AuAsTe (C2/m), (100) surface, 5.9 Å film by PBEsol => surface energy γ 0.29 J m⁻²
InGa<sub>3</sub>Al<sub>2</sub>P<sub>6</sub> (Pmm2), point defect S<sub>P</sub> (site 6 of 6), with 8.33% sulfur by r2SCAN => a-axis length 3.896 Å, cell parameter along the b axis 3.937 Å, c 16.56 Å, mean distance between the dopant and its 4 nearest neighbours 2.437 Å, volume change per atom 0.001 %
CoNi2Cu2 (I4mm) by PBEsol+DMFT => largest long-lived d-shell local moment in the paramagnetic state 1.159 μB, largest instantaneous d-shell moment m<sub>inst</sub> 1.701 μB, m*/m<sub>band</sub> 2.603
Mg<sub>2</sub>HfCu<sub>9</sub> (R-3m), point defect Li<sub>Cu</sub> (site 1 of 3), substituted fraction x = 1/36 by PBEsol => substitution energy E<sub>sub</sub> 0.26 eV
LaPd<sub>8</sub>In<sub>2</sub> (P-1) by r2SCAN => electronic density of states near the Fermi level (within about 0.4 eV) 0.397 states/eV per atom
cadmium cyanamide (CdCN<sub>2</sub>) (R-3m), point defect Sn<sub>Cd</sub>, substituted fraction x = 1/8 by LDA (remark: doubtful: it includes the strain energy of another functional's geometry) => substitution energy E<sub>sub</sub> 0.68 eV
chalcopyrite ZnSiP2 (I-42d), Ru substituting for Zn, 10% Ru by DD-RSH-CAM (remark: doubtful) => theoretical widest band gap in the vicinity of the Fermi level 1.056 eV [measured: undoped ZnSiP2 (chalcopyrite, I-42d): band gap 2.07 eV]
Ta2Mn (I4/mmm), (001) surface, 19.3 Å film by MACE-MPA-0 (machine-learned potential) => surface energy γ 2.54 J m⁻²
YbVO4 (I41/amd), Sr substituting for Yb, 1 in 6 by HSEsol => net magnetic moment of the simulation cell (spin only) 6 μB, highest spin moment of any atom 1.181 μB
Na<sub>3</sub>AlAs<sub>2</sub> (Ibam), neutral point defect V<sub>Al</sub>, 48-site supercell by r2SCAN (remark: doubtful) => theoretical widest band gap in the vicinity of the Fermi level 0.814 eV
MgHgS<sub>2</sub>(110) slab (Pmc2<sub>1</sub>), t<sub>film</sub> = 10.6 Å by v2-sregTM => EA 4.30 eV
La<sub>5</sub>Sb<sub>3</sub>Br (P6<sub>3</sub>/mcm), neutral point defect H<sub>i</sub>, 36-site supercell by r2SCAN+SOC => electronic density of states near the Fermi level (within about 0.4 eV) 0.686 states/eV per atom